With r2SCAN-L, we obtain for Si substituting for Al in Hf2ZrAl [P4/mmm] (1 in 8) (remark: doubtful: it includes the strain energy of another functional's geometry) a substitution energy E_sub of 0.1 eV.